DFT results

Q: What does rev-vdW-DF2 give for an ordered monolayer of the carboxylic acid C12H24O3 (R-COOH → RCOO* + ½ H2, R = 11-hydroxyundecyl) on clean (100) facet of TiN (3.74 molecules per nm², 1 per cell)?
A: The N_gauche in the tails is 0 per cell, the number of adsorbate–surface bonds averaged over the molecules is 2 per molecule and the mean bond length between adsorbate O and surface Ti is 2.08 Å.

Q: What does rev-vdW-DF2 give for an ordered monolayer of the phosphonic acid C4H11O3P (R-PO(OH)2 → RPO3H* + ½ H2, R = butyl) on bare Nb(110) (4.34 molecules per nm², 1 per cell)?
A: The N_gauche in the tails is 0 per cell, the number of adsorbate–surface bonds averaged over the molecules is 4 per molecule and the mean bond length between adsorbate O and surface Nb is 2.32 Å.